Relaxed structures from a DFT study of interstitial O near the interface of SiO2 on the polar faces of GaN

They can include metastable forms and reference structures, such as a clean host or a free molecule. Learned potentials proposed many of the starting structures, and made any amorphous part.

A periodic cell (Ga79H6N75O74Si33, charge +2, net moment 2 μB), relaxed in HSE06:
267
Lattice="11.4786 0 0 -0.4415 11.4701 0 0.483 -0.349 25.1699" pbc="T T T"
N 8.446 7.21 0.526
N 2.291 8.854 0.455
N 4.582 11.117 0.607
N 9.369 4.191 0.711
N 3.213 5.741 0.723
N 0.106 6.486 0.727
N 5.399 8.019 0.695
N 6.234 4.89 0.754
N 10.697 9.569 0.843
N 1.878 0.464 0.864
N 10.3 1.195 0.919
N 7.182 1.934 0.904
N 0.999 3.478 0.854
N 7.71 10.356 0.863
N 4.096 2.731 0.971
Ga 10.242 7.74 1.249
Ga 4.063 9.355 1.21
Ga 3.711 0.891 1.334
Ga 7.999 5.437 1.258
Ga 1.869 7.066 1.256
Ga 7.183 8.552 1.319
Ga 1.016 10.094 1.316
Ga 6.743 0.121 1.37
Ga 8.961 2.44 1.425
Ga 2.751 4.005 1.431
Ga 11.109 4.745 1.355
Ga 4.985 6.211 1.367
Ga 0.552 1.714 1.487
Ga 5.865 3.195 1.52
Ga 9.443 10.897 1.492
N 1.886 7.054 3.25
N 4.08 9.326 3.224
N 6.733 0.132 3.342
N 3.668 0.902 3.33
N 11.133 4.732 3.324
N 8.043 5.505 3.258
N 4.971 6.267 3.318
N 10.239 7.784 3.256
N 7.172 8.543 3.28
N 1.009 10.077 3.294
N 0.572 1.692 3.417
N 8.933 2.453 3.388
N 5.853 3.203 3.44
N 2.753 3.99 3.373
N 9.403 10.855 3.43
Ga 1.902 0.393 3.933
Ga 9.36 4.254 3.946
Ga 3.202 5.782 3.936
Ga 0.113 6.528 3.881
Ga 8.487 7.268 3.913
Ga 5.399 8.059 3.91
Ga 2.341 8.818 3.91
Ga 10.728 9.549 3.931
Ga 7.61 10.323 3.938
Ga 4.528 11.088 3.942
Ga 10.275 1.193 3.989
Ga 7.174 1.911 3.988
Ga 4.07 2.69 3.983
Ga 0.988 3.487 3.982
Ga 6.301 5.008 3.965
N 1.887 0.397 5.904
N 10.272 1.194 5.95
N 7.157 1.925 5.936
N 4.065 2.704 5.947
N 0.987 3.472 5.928
N 9.357 4.264 5.912
N 6.29 5.013 5.925
N 3.212 5.777 5.896
N 0.123 6.524 5.874
N 8.485 7.284 5.892
N 5.414 8.059 5.902
N 2.348 8.825 5.891
N 10.729 9.568 5.925
N 7.601 10.331 5.908
N 4.525 11.096 5.925
Ga 6.732 0.144 6.538
Ga 3.642 0.909 6.528
Ga 0.584 1.681 6.526
Ga 8.916 2.474 6.503
Ga 5.845 3.227 6.529
Ga 2.744 4.006 6.531
Ga 11.136 4.737 6.511
Ga 4.968 6.278 6.55
Ga 1.893 7.043 6.502
Ga 10.253 7.766 6.473
Ga 7.177 8.555 6.545
Ga 1.034 10.095 6.496
Ga 9.366 10.864 6.453
Ga 8.035 5.52 6.572
Ga 4.105 9.318 6.558
N 8.897 2.475 8.444
N 9.373 10.869 8.43
N 6.741 0.154 8.512
N 3.628 0.912 8.5
N 0.599 1.662 8.509
N 5.834 3.238 8.49
N 2.716 4.024 8.485
N 11.132 4.72 8.473
N 4.973 6.278 8.527
N 1.905 7.058 8.454
N 10.25 7.784 8.472
N 7.201 8.565 8.536
N 1.02 10.101 8.524
N 8.02 5.53 8.558
N 4.115 9.32 8.564
Ga 10.7 9.587 8.8
Ga 10.25 1.215 8.961
Ga 4.045 2.742 9.037
Ga 0.147 6.516 9.012
Ga 7.146 1.96 9.107
Ga 0.984 3.459 9.129
Ga 9.356 4.234 9.094
Ga 2.324 8.802 9.137
Ga 7.634 10.358 9.126
Ga 4.53 11.147 9.1
Ga 1.904 0.4 9.182
Ga 6.248 4.992 9.209
Ga 3.204 5.781 9.169
Ga 8.506 7.293 9.196
Ga 5.463 8.019 9.173
N 10.221 1.301 10.851
N 3.99 2.78 10.928
N 0.211 6.454 10.894
N 9.344 4.238 11.047
N 10.515 9.746 10.966
N 7.108 1.97 11.074
N 3.212 5.784 11.104
N 2.397 8.812 11.118
N 7.674 10.391 11.095
N 4.504 11.162 11.1
N 0.941 3.377 11.164
N 6.189 4.962 11.234
N 8.511 7.27 11.211
N 5.517 8.034 11.207
N 1.948 0.403 11.317
Ga 4.196 9.327 11.418
Ga 0.446 1.562 11.645
Ga 11.141 4.705 11.569
Ga 6.725 0.196 11.72
Ga 3.778 1.102 11.747
Ga 8.874 2.491 11.66
Ga 5.708 3.14 11.714
Ga 9.243 11.217 11.727
Ga 2.729 4.007 11.779
Ga 7.96 5.427 11.762
Ga 1.884 6.993 11.806
Ga 10.265 7.161 11.868
Ga 7.265 8.626 11.906
O 11.022 9.09 11.894
Ga 4.901 6.27 11.964
Ga 1.502 10.149 12.133
O 10.885 0.211 13.129
O 10.673 5.815 13.13
O 4.884 2.036 13.195
H 2.709 3.923 13.306
H 1.615 7.005 13.312
O 8.933 1.861 13.369
O 6.197 11.253 13.439
O 8.186 5.231 13.535
O 7.425 8.926 13.683
O 4.801 6.371 13.779
O 1.466 9.766 13.835
Si 9.823 0.857 14.269
Si 9.569 5.432 14.307
Si 7.062 10.325 14.427
Si 4.955 2.391 14.823
O 8.479 11.089 14.778
O 6.069 3.583 14.899
O 10.062 4.097 15.011
O 3.173 8.019 14.961
O 3.571 10.587 15.029
Si 3.955 6.614 15.142
Si 2.43 9.438 15.091
O 3.495 2.867 15.312
O 2.836 5.429 15.292
O 9.631 6.722 15.272
O 10.654 1.596 15.419
O 5.433 1.16 15.732
O 0.971 3.483 15.681
O 6.11 10.205 15.732
Si 2.493 3.985 15.934
Si 10.909 3.11 15.969
O 7.422 5.732 16.042
Si 4.758 11.052 16.035
Si 6.794 4.222 16.211
O 1.571 9.494 16.424
O 4.825 6.695 16.537
Si 8.547 6.857 16.469
O 7.905 3.187 16.744
O 8.221 8.434 16.674
O 10.505 9.802 16.878
O 5.638 4.366 17.331
O 10.361 3.213 17.493
O 2.634 4.089 17.509
Si 9.03 9.574 17.525
O 4.259 10.785 17.534
Si 0.477 9.541 17.588
O 8.096 10.881 17.716
Si 5.295 5.862 17.878
O 9.152 6.379 17.883
Si 8.83 3.1 18.086
O 0.507 8.125 18.378
O 0.867 10.773 18.571
O 6.639 6.35 18.685
O 8.593 1.724 18.865
Si 2.756 4.823 18.929
O 4.08 5.767 18.924
Si 8.011 0.23 19.035
O 9.401 9.137 19.04
Si 4.884 -0.22 19.08
O 8.386 4.28 19.107
Si 8.168 5.887 19.082
O 6.425 0.224 19.195
O 1.473 5.758 19.21
O 3.99 1.106 19.331
Si 1.001 7.241 19.646
O 2.899 3.604 19.948
O 4.027 9.992 20.033
Si 1.178 -0.174 20.106
O 1.637 1.36 20.324
Si 3.115 2.058 20.319
O 2.279 7.986 20.288
Si 9.441 10.039 20.396
O 8.143 10.988 20.374
O 8.627 6.546 20.469
O 10.684 11.056 20.538
O 11.252 7.049 20.704
Si 2.868 9.33 20.967
O 1.676 10.413 21.067
Si 9.783 7.296 21.322
O 9.497 8.879 21.498
O 3.936 2.187 21.699
O 5.355 0.049 22.336
O 3.243 8.921 22.498
Si 4.822 1.473 22.822
O 9.652 6.717 22.852
O 5.734 8.952 23.413
O 4.923 4.49 23.503
O 1.118 7.638 23.537
O 6.021 2.243 23.6
O 9.767 2.222 23.639
O 11.064 4.572 23.56
O 2.327 5.037 23.573
O 8.358 4.411 23.655
O 6.966 6.556 23.671
O 7.783 -0.255 23.835
O 1.115 1.18 23.759
O 4.266 6.917 23.821
O 8.316 8.625 23.85
Si 2.282 8.691 23.798
Ga 5.6 10.691 23.767
Ga 0.76 5.887 23.924
O 1.63 10.187 23.899
O 9.905 10.641 23.855
O 3.699 1.005 23.968
Ga 6.596 4.006 23.962
Si 8.518 7.04 23.954
Ga 10.846 0.885 24.1
Si 9.785 3.763 24.053
Si 3.774 5.386 24.09
Si 5.73 7.555 24.091
Si 2.305 0.265 24.27
Si 8.438 10.158 24.26
H 7.634 1.555 25.049
H 1.492 3.077 25.002
H 11.125 9.345 24.998
H 4.668 2.406 25.127

A periodic cell (Ga158H12N150O147Si66, charge +2, net moment 2 μB), relaxed in HSE06:
533
Lattice="11.0371 11.4701 0 -11.9201 11.4701 0 0.483 -0.349 25.1699" pbc="T T T"
N 2.304 8.866 0.443
N -3.021 7.223 0.519
N -9.175 8.866 0.457
N -3.46 18.692 0.522
N -6.884 11.131 0.614
N 4.594 11.132 0.608
N -2.097 4.203 0.709
N 3.226 5.752 0.72
N 0.119 6.497 0.722
N -6.066 8.03 0.699
N 5.412 8.032 0.693
N -2.537 15.672 0.71
N 2.783 17.222 0.726
N -0.323 17.968 0.733
N -0.769 9.581 0.828
N -5.671 16.37 0.752
N 5.805 16.37 0.752
N -1.209 21.053 0.848
N -1.165 1.207 0.921
N 1.012 3.49 0.855
N -3.757 10.368 0.855
N 7.722 10.372 0.865
N -10.027 11.948 0.865
N 1.447 11.945 0.856
N -1.607 12.677 0.912
N -4.722 13.414 0.906
N 6.753 13.416 0.904
N 0.569 14.957 0.858
N -7.808 14.21 0.974
N 3.668 14.211 0.971
Ga -1.224 7.754 1.25
Ga -7.402 9.367 1.22
Ga 4.073 9.368 1.214
Ga -3.467 5.452 1.262
Ga 1.882 7.081 1.258
Ga -4.279 8.565 1.327
Ga 7.197 8.564 1.322
Ga -10.448 10.108 1.325
Ga 1.029 10.105 1.314
Ga 3.277 12.372 1.344
Ga -3.906 16.919 1.264
Ga 1.441 18.548 1.267
Ga -1.665 19.223 1.259
Ga -2.505 2.453 1.432
Ga 2.766 4.016 1.433
Ga -0.356 4.759 1.361
Ga 5 6.223 1.368
Ga -5.16 11.601 1.383
Ga 6.313 11.605 1.381
Ga -8.195 12.372 1.35
Ga -2.942 13.92 1.436
Ga 2.322 15.484 1.438
Ga -0.797 16.225 1.365
Ga 4.556 17.691 1.374
Ga 0.565 1.726 1.494
Ga -2.022 10.907 1.489
Ga 9.455 10.909 1.501
Ga 0.122 13.191 1.496
Ga -6.038 14.676 1.524
Ga 5.436 14.676 1.526
N 1.9 7.067 3.244
N -1.228 7.795 3.242
N -7.385 9.336 3.226
N 4.093 9.337 3.22
N -0.332 4.744 3.323
N -3.422 5.517 3.256
N -6.495 6.276 3.319
N 4.99 6.277 3.312
N -4.29 8.554 3.283
N 7.189 8.554 3.279
N -10.456 10.089 3.299
N 1.022 10.087 3.278
N -5.167 11.609 3.348
N 6.306 11.614 3.345
N -8.237 12.38 3.337
N 3.236 12.381 3.33
N -0.773 16.211 3.327
N -3.859 16.984 3.259
N 1.458 18.534 3.255
N -1.667 19.265 3.261
N 0.586 1.703 3.42
N -2.531 2.462 3.389
N 2.769 3.999 3.371
N -2.06 10.863 3.415
N 9.418 10.868 3.435
N 0.142 13.167 3.42
N -2.967 13.928 3.392
N -6.048 14.682 3.44
N 5.425 14.682 3.441
N 2.324 15.469 3.375
Ga 3.219 5.795 3.933
Ga 0.122 6.546 3.889
Ga -2.971 7.28 3.927
Ga -6.063 8.067 3.918
Ga 5.413 8.071 3.913
Ga -9.123 8.828 3.921
Ga 2.349 8.835 3.919
Ga -0.735 9.559 3.935
Ga 4.539 11.099 3.949
Ga -10.004 11.876 3.948
Ga 2.774 17.259 3.947
Ga -0.315 18.006 3.894
Ga -3.419 18.747 3.924
Ga -1.179 21.03 3.943
Ga -1.189 1.205 4.003
Ga 1.002 3.5 3.988
Ga -2.106 4.265 3.952
Ga -5.164 5.017 3.973
Ga -3.84 10.333 3.96
Ga 7.624 10.334 3.951
Ga -6.93 11.096 3.953
Ga 1.47 11.863 3.951
Ga -1.631 12.657 4.013
Ga -4.727 13.388 4
Ga 6.747 13.392 4
Ga -7.831 14.172 3.988
Ga 3.641 14.168 3.994
Ga 0.559 14.96 3.993
Ga -2.544 15.728 3.959
Ga -5.602 16.488 3.972
N 1.003 3.486 5.929
N -2.109 4.268 5.91
N -5.174 5.02 5.925
N 3.237 5.787 5.883
N 0.132 6.544 5.866
N -2.97 7.293 5.894
N -6.051 8.064 5.899
N 5.433 8.071 5.894
N -9.118 8.835 5.895
N 2.356 8.845 5.885
N -0.727 9.572 5.891
N -3.84 10.338 5.92
N 7.619 10.34 5.914
N -6.929 11.102 5.927
N 4.542 11.108 5.919
N -10.017 11.882 5.916
N 1.455 11.863 5.908
N -4.741 13.4 5.941
N 6.735 13.406 5.943
N -7.832 14.183 5.945
N 3.637 14.181 5.949
N 0.559 14.945 5.93
N -2.545 15.733 5.919
N -5.609 16.492 5.926
N 2.783 17.253 5.902
N -0.305 18.001 5.88
N -3.419 18.761 5.897
N -1.177 21.048 5.93
N -1.187 1.205 5.96
N -1.633 12.647 5.963
Ga 0.599 1.7 6.547
Ga -2.544 2.484 6.525
Ga 2.766 4.021 6.525
Ga -0.332 4.762 6.505
Ga 1.911 7.058 6.486
Ga -1.205 7.809 6.518
Ga -10.431 10.105 6.508
Ga -2.06 10.832 6.527
Ga 9.381 10.876 6.473
Ga 6.302 11.624 6.549
Ga -8.252 12.387 6.533
Ga 3.206 12.381 6.539
Ga 0.155 13.148 6.545
Ga -2.975 13.933 6.522
Ga -6.05 14.704 6.537
Ga 5.416 14.706 6.543
Ga 2.313 15.479 6.545
Ga -0.767 16.208 6.526
Ga 1.465 18.521 6.514
Ga -1.653 19.245 6.488
Ga -3.427 5.531 6.579
Ga -6.495 6.284 6.561
Ga 4.99 6.293 6.553
Ga -4.284 8.562 6.553
Ga 7.189 8.563 6.56
Ga -7.356 9.325 6.567
Ga 4.113 9.328 6.559
Ga 1.019 10.093 6.556
Ga -5.155 11.613 6.552
Ga -3.864 16.993 6.585
N 1.936 7.06 8.418
N 9.39 10.885 8.444
N 0.618 1.692 8.538
N 2.747 4.037 8.468
N -0.34 4.746 8.453
N 5.005 6.295 8.523
N -1.214 7.813 8.475
N -4.276 8.569 8.522
N 7.218 8.573 8.544
N 4.137 9.329 8.542
N -10.446 10.115 8.527
N 1.023 10.097 8.537
N -2.04 10.818 8.48
N -5.147 11.621 8.516
N 6.314 11.634 8.512
N -8.261 12.39 8.498
N 3.198 12.389 8.494
N 0.169 13.136 8.504
N -2.991 13.932 8.455
N 8.478 13.95 8.466
N -6.058 14.714 8.491
N 5.405 14.715 8.497
N 2.282 15.498 8.492
N -0.771 16.193 8.48
N 4.541 17.75 8.531
N 1.475 18.538 8.463
N -1.655 19.264 8.48
N -3.448 5.527 8.55
N -7.352 9.327 8.562
N -3.873 17.001 8.564
Ga -1.208 21.067 8.825
Ga -1.211 1.223 9.002
Ga 0.165 6.55 8.982
Ga -1.645 12.646 8.993
Ga -7.851 14.224 9.037
Ga 3.612 14.21 9.046
Ga -0.283 17.986 9.024
Ga 1.002 3.527 9.115
Ga -2.104 4.25 9.112
Ga 2.341 8.808 9.127
Ga -3.796 10.35 9.147
Ga 7.644 10.369 9.141
Ga -6.915 11.15 9.108
Ga 4.537 11.151 9.103
Ga -4.744 13.428 9.115
Ga 6.716 13.438 9.121
Ga -2.543 15.691 9.11
Ga 1.898 20.284 9.145
Ga 3.23 5.801 9.152
Ga -2.959 7.3 9.18
Ga -6.001 8.024 9.18
Ga 5.468 8.045 9.195
Ga -0.725 9.555 9.184
Ga -9.984 11.883 9.172
Ga 1.469 11.866 9.209
Ga 0.551 14.915 9.152
Ga -5.651 16.472 9.214
Ga 5.823 16.468 9.229
Ga 2.775 17.253 9.179
Ga -3.402 18.768 9.211
N -1.208 1.303 10.912
N 0.232 6.555 10.85
N -1.679 12.65 10.871
N 3.551 14.243 10.933
N -7.907 14.262 10.923
N -0.223 17.92 10.905
N -1.396 21.217 10.955
N 0.946 3.521 11.132
N -2.113 4.251 11.06
N 3.251 5.799 11.075
N -9.077 8.84 11.122
N 2.388 8.807 11.078
N -3.731 10.375 11.098
N 7.68 10.405 11.097
N -6.932 11.167 11.1
N 4.511 11.172 11.082
N -4.785 13.434 11.072
N 6.685 13.448 11.08
N -2.558 15.666 11.056
N 2.776 17.259 11.111
N -2.956 7.288 11.161
N -5.963 8.036 11.205
N 5.503 8.076 11.223
N -0.682 9.496 11.225
N 0.5 14.832 11.18
N -5.71 16.441 11.234
N 5.775 16.44 11.249
N -3.406 18.739 11.221
N -9.949 11.92 11.314
N 1.498 11.859 11.27
Ga -7.269 9.34 11.425
Ga 0.534 1.708 11.489
Ga 4.133 9.36 11.459
Ga -0.364 4.893 11.582
Ga -0.773 16.161 11.58
Ga -1.122 7.62 11.657
Ga -1.932 10.905 11.651
Ga -5.096 11.637 11.693
Ga 6.278 11.674 11.723
Ga 3.288 12.532 11.72
Ga -8.089 12.582 11.747
Ga 0.003 12.996 11.697
Ga -2.984 13.863 11.651
Ga 8.453 13.983 11.685
Ga -6.176 14.611 11.703
Ga 5.269 14.61 11.719
Ga 2.757 4.05 11.762
Ga -3.463 5.49 11.759
Ga 1.906 7.018 11.768
Ga 9.236 11.217 11.782
Ga 2.289 15.467 11.78
Ga -3.932 16.867 11.765
Ga 1.452 18.474 11.807
Ga -4.186 8.629 11.869
Ga 7.259 8.643 11.918
Ga 1.099 10.025 11.912
Ga -1.649 18.631 11.874
O -0.874 20.563 11.875
Ga 4.917 6.296 11.954
Ga 4.476 17.742 11.967
Ga -9.982 10.184 12.125
O -0.853 6.054 13.044
O -1.235 17.285 13.142
O -0.916 11.808 13.151
O -7.022 13.525 13.194
O 4.431 13.509 13.189
H 2.733 3.917 13.286
H 1.694 6.896 13.278
O 10.271 11.427 13.275
O 8.429 13.235 13.345
H 2.275 15.419 13.309
H 1.176 18.518 13.311
O 6.123 11.202 13.425
O -5.265 11.303 13.428
O -2.917 13.468 13.418
O -3.285 5.268 13.537
O -3.727 16.736 13.546
O -4.081 8.936 13.659
O 7.444 8.95 13.698
O 1.417 9.684 13.653
O 4.797 6.378 13.773
O -9.977 9.818 13.832
O 4.329 17.863 13.787
Si -1.867 5.548 14.229
Si -2.05 12.385 14.234
Si 9.285 12.255 14.314
Si -2.343 16.922 14.316
Si -4.38 10.358 14.38
Si 6.977 10.313 14.458
O -2.94 11.101 14.676
Si -6.947 13.881 14.814
Si 4.488 13.858 14.807
O -1.323 4.181 14.878
O 3.154 8.051 14.919
Si 2.321 9.438 14.95
O -5.831 15.07 14.891
O 5.591 15.064 14.888
O -7.857 10.583 15.029
O 3.43 10.632 14.984
O 8.295 11.151 14.958
O 2.696 19.497 14.995
Si 3.929 6.647 15.115
Si -9.033 9.472 15.092
O -1.865 15.614 15.074
Si 3.488 18.095 15.149
O 2.82 5.452 15.29
O -1.859 6.761 15.291
O 3.033 14.342 15.317
O -8.404 14.364 15.307
O 2.374 16.907 15.306
O -2.287 18.225 15.272
O -0.884 1.629 15.373
O -1.301 13.083 15.479
O 0.987 3.452 15.643
O 5.953 10.13 15.704
O -5.304 10.259 15.715
O 4.948 12.611 15.709
O -6.478 12.657 15.738
O 0.513 14.961 15.71
Si -0.581 3.148 15.876
Si 2.489 3.995 15.91
Si 2.037 15.458 15.941
O -4.111 5.78 16.034
Si 4.637 11.038 15.989
Si -6.67 11.072 16.022
Si -1.03 14.594 16.003
O -4.503 17.227 16.042
Si -5.126 15.716 16.206
Si 6.326 15.729 16.178
O 1.455 9.473 16.294
O 1.137 21.045 16.422
O 4.8 6.73 16.518
Si -2.967 6.884 16.453
Si -3.375 18.35 16.462
O -6.685 6.707 16.553
O -3.307 8.459 16.67
O 8.212 8.453 16.674
O 7.459 14.705 16.684
O -4.026 14.684 16.769
O -1.027 9.834 16.897
O -1.42 21.301 16.856
O 5.187 15.847 17.325
O -6.298 15.867 17.311
O -1.133 3.277 17.406
O 2.611 4.092 17.491
Si 0.452 9.549 17.528
Si -2.501 9.59 17.526
Si 9.024 9.602 17.503
O -7.165 10.794 17.527
O 4.164 10.8 17.508
O -1.568 14.712 17.536
O 2.19 15.561 17.518
Si 0.029 21.048 17.571
O -3.415 10.912 17.735
O 8.072 10.889 17.695
Si 5.274 5.894 17.849
O -2.361 6.41 17.87
Si 4.837 17.337 17.881
O -2.783 17.872 17.884
Si -2.652 3.135 18.02
Si -3.103 14.599 18.109
O 0.494 8.143 18.347
O 0.07 19.618 18.343
O 0.898 10.77 18.513
O -10.64 10.796 18.581
O -4.863 6.354 18.703
O 6.614 6.38 18.672
O 8.139 13.221 18.791
Si 2.742 4.834 18.903
O 4.06 5.784 18.9
O -3.344 13.226 18.897
Si 2.297 16.303 18.933
O 3.628 17.235 18.938
O -2.151 9.122 19.038
O 9.412 9.186 19.025
Si 4.413 11.268 19.038
Si 7.548 11.732 18.989
O -3.095 4.292 19.072
Si -3.326 5.899 19.07
Si -7.036 11.269 19.072
Si -3.921 11.73 19.06
O 5.96 11.707 19.133
O -3.559 15.783 19.126
Si -3.779 17.389 19.076
O 1.456 5.769 19.186
O -5.506 11.731 19.243
O 1.016 17.25 19.203
O -7.951 12.587 19.301
O 3.543 12.607 19.312
Si 0.991 7.257 19.611
Si 0.544 18.738 19.621
O 2.895 3.62 19.933
O -7.469 10.014 20.024
O 4.017 10.018 20.015
Si 0.739 11.287 20.048
O 2.42 15.088 19.964
Si -10.756 11.318 20.116
O 2.278 7.993 20.249
O 1.638 1.379 20.335
O 8.128 11.041 20.34
O 1.188 12.822 20.293
Si -8.803 13.544 20.303
Si 2.658 13.538 20.308
O 1.82 19.479 20.272
Si -2.054 10.039 20.377
Si 9.422 10.086 20.381
O -3.338 11.009 20.391
O -2.853 6.543 20.464
O -0.797 11.045 20.459
O -3.324 18.061 20.46
O 10.67 11.094 20.557
O -0.23 7.067 20.679
O -0.694 18.569 20.672
Si 2.861 9.335 20.938
Si -8.623 9.346 20.959
O 1.658 10.406 21.033
O -9.817 10.426 21.071
Si -1.697 7.303 21.308
Si -2.16 18.809 21.304
O -1.976 8.888 21.489
O -2.461 20.39 21.482
O -7.96 13.666 21.672
O 3.486 13.655 21.687
O -6.568 11.524 22.348
O 4.918 11.528 22.339
O -8.236 8.923 22.485
O 3.24 8.92 22.468
O -1.824 6.729 22.841
Si -7.089 12.959 22.813
Si 4.383 12.956 22.812
O -2.272 18.219 22.832
O -5.743 8.968 23.422
O 5.732 8.969 23.415
O 4.935 4.502 23.501
O 1.128 7.651 23.529
O 4.491 15.977 23.503
O 0.685 19.127 23.542
O -1.695 2.235 23.637
O -3.112 4.416 23.65
O -0.407 4.589 23.555
O 2.339 5.05 23.57
O -5.885 13.727 23.585
O -2.133 13.714 23.629
O 5.586 13.729 23.581
O -0.854 16.074 23.558
O 1.895 16.525 23.575
O -4.503 6.573 23.669
O 6.974 6.572 23.667
O 0.684 12.661 23.749
O -3.55 15.898 23.653
O 1.124 1.188 23.758
O 4.277 6.929 23.817
O -3.153 8.643 23.839
Si 2.295 8.703 23.784
Ga -5.871 10.707 23.781
O -1.568 10.661 23.841
Ga 5.608 10.71 23.775
O -4.13 11.231 23.829
O 7.352 11.228 23.831
O 3.833 18.402 23.826
Si 1.856 20.174 23.799
Ga 0.772 5.899 23.927
Si -2.95 7.058 23.95
O 8.317 8.641 23.855
O -9.82 10.205 23.898
O 1.656 10.204 23.88
O 9.915 10.652 23.857
Ga 0.331 17.375 23.935
O -8.219 12.514 23.961
O 3.265 12.499 23.966
Ga -5.312 15.489 23.964
Ga 6.164 15.487 23.964
Si -3.394 18.525 23.951
Ga -0.622 0.896 24.108
Si -1.683 3.775 24.053
Si 3.786 5.398 24.091
Si -5.738 7.569 24.098
Si 5.739 7.571 24.092
Ga -1.062 12.372 24.102
Si -2.122 15.251 24.054
Si 3.343 16.87 24.097
Si -3.031 10.174 24.255
Si 8.448 10.173 24.265
Si -9.6 11.755 24.273
Si 1.875 11.751 24.267
H 1.504 3.087 25.003
H -0.341 9.354 24.983
H 7.207 13.035 25.05
H 1.063 14.554 25.006
H -0.782 20.827 25.003
H -4.268 13.031 25.052
H -7.24 13.879 25.129
H 4.235 13.883 25.127
